a-SiCN:H with 21 at.% H (modeled as Si46N32C26H28), reaction Si-H + H2 → Si-H + H2 of one molecule with one Si-H bond, at a representative 1.49 Å Si–H bond, with the attacked Si coordinated by 1 H, 1 N and 2 C, and the leaving H by 1 Si by r2SCAN on r2SCAN+rVV10 geometries (remark: barely checked against measurements; the glass is a bond-switching model; other bonds change too; this glass's gap and easiest reactions may be those of defects; probably about 0.2 eV too low, to judge by coupled cluster on molecules) => E_TS (vs. free gas + empty glass) 2.64 eV, barrier height from the molecule's lowest-energy configuration adjacent to the bond 2.40 eV
Ni in Fm-3m, non-close-packed step running along [11-2] on the (111) surface, 6-fold coordinated Ni atom (neighbors within 2.94 Å) on the stepped (465) surface with 12.2 Å wide terraces and unreconstructed single-layer steps by PBEsol => outward displacement from the bulk position normal to the vicinal surface -0.12 Å, average bond length change relative to bulk -2.7 %, mean energy of the filled d states (E_F set to zero) -1.62 eV, atomic magnetic moment 0.77 μ_B
β-Si3N4, Mg_Si-P_Si associate, charge 0, spin 1/2, about C1 symmetry, nucleus: Mg with 4 N at 1.92 to 2.00 Å, part of the defect, 2.0 Å from the atom with the most spin by r2SCAN on HSE06 geometries => N↑ − N↓ in the atom's Voronoi cell -0.002 electrons
initially bare Rh(111), after adsorbing 24.1 H per nm², 0.75 nm² cell by r2SCAN+rVV10 (remark: a rebuilt layer, which a real surface needn't reach; from a provisional projection; r2SCAN+rVV10's magnetism here may be an artefact) => mean ICOHP of the intact Rh–Rh back bonds before modification, for surface Rh bonded to 3 H of the added atoms -1.26 eV, ICOHP_avg,after of retained Rh–Rh back bonds for surface Rh coordinated by 3 added H -1.07 eV